Crystal; System; Theory; Bond length d_Si–O in the product for the bond formed in the reaction [Å]; Bond length d_O–H in the product for the bond formed in the reaction [Å]
α-quartz SiO₂(10-10) surface with 7.6 vicinal Si-OH groups per nm²; etch step (*O)3SiF + H2O(g) → (*O)2SiF(OH) + *OH (H2O breaking the Si-O back bond), 1.31 nm² surface cell; r²SCAN+rVV10; 1.62; 0.97